rock-salt ScS (Fm$\bar{3}$m), boron dopant on a sulfur site, 12.5% B-doped / DFT (r2SCAN) / unit cell dimension a 5.189 angstrom / average distance from the impurity site to the 6 nearest atoms 2.401 angstrom / ΔV$_{atom}$/V$_{atom}$ -1.101 %
monoclinic In$_{2}$AlP$_{3}$ (indium aluminum phosphide) (Pm), germanium dopant on an aluminum site (site 2 of 2), 1 of 4 replaced / DFT (r2SCAN) / unit cell dimension a 7.056 angstrom / cell length b 4.108 angstrom / unit-cell parameter c 9.959 angstrom / average distance from the impurity site to the 4 nearest atoms 2.451 angstrom / ΔV$_{atom}$/V$_{atom}$ 0.807 %